When the (11-20) surface of BaAgZn2 (R-3m) (9.0 Å film) is calculated with r2SCAN, the average DOS within approximately ±0.2 eV of the Fermi level is 0.613 states/eV per atom.